First-principles data

Compound	Case	Method	Remark	Energy relative to the polar form [meV per 10-atom cell]	Magnitude of the electrostatic potential step across it [V]	Thickness between its outer atomic planes [Å]
1L CuSbP2Se6 (CuInP2S6 prototype)	second-lowest form kept from a search in a 1×2 cell, on the polar form's lattice, space group P1	r2SCAN+rVV10	not checked against measurements; only roughly relaxed, and may have returned to the polar or another known form	-60	0.01	4.29